Compound & System & Functional & Remark & Result \\
\hline
Ge (germanium) & nearest-neighbor V_Ge–S_Ge pair, at the measured lattice, charge +1, spin 1/2, about Cs symmetry, nucleus: Ge with 4 Ge at 2.44 to 2.48 Å, 2.48 Å from the atom with the most spin, mean of 2 alike & PBEsol on HSE06 geometries & probably depends on the cell's size; sensitive to the k-mesh & N↑ − N↓ in the atom's Voronoi cell 0.038 electrons \\
amorphous mixed oxide of indium, gallium and zinc in the atomic proportions 1:1:2 & O atom (of a hydroxyl; neighbours Zn at 1.96 Å (which has 4 O), Zn at 2.00 Å (5 O), In at 2.29 Å (6 O); H at 1.020 Å; 1.02 Å from the defect) at interstitial H (charge +1; as a hydroxyl; nearest metals Zn at 2.4 Å, Zn at 2.4 Å, Zn at 2.5 Å, In at 2.7 Å and Zn at 2.8 Å), broadening width 1 eV, energies corrected to reproduce the experimental peak in ZnO & r²SCAN with half a core hole & such values missed their lab check; a learned potential made the glass; includes a lasting rearrangement of the glass & O K-edge absorption threshold (taken at a cross-section of 0.25 Mb) 533.20 eV; centre of gravity of the oxygen K-edge X-ray absorption spectrum over 528–548 eV 540.37 eV; O K-edge XANES peak energy (peak 1 of 2) 535.3 eV; E_peak (O K-edge XAS, 2nd of 2 peaks) 541.2 eV \\
amorphous-phase Zn2SiO4 & reaction Zn-O + HF → Zn-F + H-O of one molecule with one Zn-O bond, at one representative 1.95 Å Zn–O bond, attacked Zn coordinated by 4 O, leaving O by 1 Si and 2 Zn at 109° and 135° to that bond & PBE0-D3(BJ) on r²SCAN+rVV10 geometries & barely checked against measurements; a learned potential made the glass; other bonds change too; probably about 0.2 eV too low, to judge by coupled cluster on molecules; the search is unsure in glasses with a metal; includes the molecule's move from another atom, where it may react more easily; the attacked bond doesn't fully break; a higher saddle may lie on the way & energy barrier relative to the most stable pre-reaction complex at the bond 1.07 eV \\
amorphous In-Zn oxide (In:Zn = 2:1) & In atom (bonded to 6 O; 3.76 Å from the defect) at an O vacancy (charge 0; the missing O was bonded to 3 In; nearest metals In at 1.7 Å, In at 2.3 Å, In at 2.5 Å, In at 3.0 Å and In at 3.2 Å) & r2SCAN & such values missed their lab check, which had only other elements; a learned potential made the glass; the structure isn't a minimum in HSE06 & C_Q(¹¹⁵In) 140 MHz; asymmetry ηQ of the quadrupole coupling tensor 0.27 \\